compound & space group & functional & surface formation energy [J/m2] \\
\hline
NaLi$_{6}$La$_{4}$V$_{8}$O$_{24}$ (1 1 0) & Pmm2, orthorhombic & DFT (r2SCAN) & 1.19 \\
Cs$_{4}$Pt(N$_{3}$)$_{2}$ (1 1 2) & I$\bar{4}$2d, tetragonal & r²SCAN+rVV10 & 0.27 \\